triclinic CuTiF6 (P-1, #2)
functional: r2SCAN
total magnetic moment per atom: 0.00 μB per atom

orthorhombic Ti3Ta2Rh (Cmmm, #65)
functional: r2SCAN
mean atomic volume: 16.4 Å3/atom

cubic AgRh4Te8 (F-43m, #216)
functional: r²SCAN+rVV10
first-neighbor distance r(Rh–Te): 2.64 angstrom
first-neighbor distance r(Ag–Te): 2.67 angstrom

monoclinic K2MnCr2Se6 (C2/m, #12)
functional: r²SCAN+rVV10
Mn magnetic moment: 3.37 μB
Cr magnetic moment: 2.91 μB

Mg4Pd15Zn (P4/mmm)
functional: r2SCAN
heat of formation: -0.43 eV/atom

Pd8Pt2Sn (C2/m)
functional: r2SCAN
plasma frequency ω_p: 3.86 eV
RMS Fermi velocity: 2.79 ×10⁵ m/s
electrical resistivity times electron MFP: 11.4 ×10⁻¹⁶ Ω m²
smallest principal plasma frequency: 3.55 eV
maximum plasma frequency: 4.05 eV
resistivity scaling figure of merit ρλ for the best axis: 10.4 ×10⁻¹⁶ Ω m²

KGe2Cl5 (I4/mcm)
functional: r²SCAN+rVV10
first-neighbor distance r(Ge–Cl): 2.33 angstrom
first-neighbor distance r(K–Cl): 3.32 angstrom

MoOF4 (P21/c)
functional: r²SCAN + SOC
valence-band spin splitting: 0.00 meV
linear-in-k valence-band spin-splitting parameter: 0.00 eV Å
spin-orbit-induced spin splitting in the conduction band: 0.00 meV
k-linear conduction-band spin-splitting coefficient: 0.00 eV Å

Ti6BTe2 (P-62m)
functional: r2SCAN
net μ_spin (SOC): 0.97 μB per formula unit

orthorhombic PrFeSi2 (Cmcm, #63)
functional: r2SCAN
mean net atomic charge of Pr from Bader analysis: 1.47 e
mean net atomic charge of Fe from Bader analysis: -0.11 e
mean net atomic charge of Si from Bader analysis: -0.68 e

Zr3NiPd3As4 (Pm)
functional: r2SCAN
mean Bader basin volume V_Bader of Zr: 14.0 Å3
mean Bader basin volume V_Bader of Ni: 13.2 Å3
mean Bader basin volume V_Bader of Pd: 18.2 Å3
mean Bader basin volume V_Bader of As: 21.2 Å3

rhombohedral RbU(BO3)2 (R-3, #148)
functional: r²SCAN+U
elastic constant C15: -4.5 GPa